Calculated properties

- CSe2 (carbon diselenide) (Cmce, No. 64), 3 GPa: r²SCAN+D3(BJ) (remark: doubtful: two programs disagree under rVV10) lowest ω_opt(Γ) (< 0 if imaginary) 50.72 cm-1
- Ag3NiIn2 (Pm, No. 6): BLYP (remark: doubtful) N(E) within ~0.4 eV of EF 0.412 states/eV per atom
- B3As2Sb (I-4m2, No. 119), 10 GPa: PBEsol mean atomic volume 14.0 Å3/atom
- AgPbBr3 (Pm, No. 6), biaxially strained by +2.4% in the (001) plane, cell otherwise fixed: PBEsol relative permittivity εr (electronic contribution, averaged over directions) 4.478, direction-averaged n(0) 2.116